With DFT (r2SCAN), we obtain for Co6Pt12Cu (space group R-3) a mean Bader charge (Co) of 0.62 e, a mean Bader charge (Pt) of -0.35 e and a mean Bader charge (Cu) of 0.45 e.